Simulation summary

Compound	Case	Method	Remark	ΔE_TS relative to the clean surface (gas-phase reference for both) [eV]
reaction Rh(acac)3* → Rh(CH3C(O)CHC(CH2)O)(acac)2* + H* on Rh(111) precovered with 23.5 B per nm²	1.57 nm² cell, acac: acetylacetonate	optB88-vdW//rev-vdW-DF2	the same calculation in rev-vdW-DF2 missed its lab check on clean surfaces' barriers; the layer has a lower arrangement that the search missed; the surface itself rearranges; the search may have missed a lower arrangement of the layer; the clean surface's cell may differ in width	1.17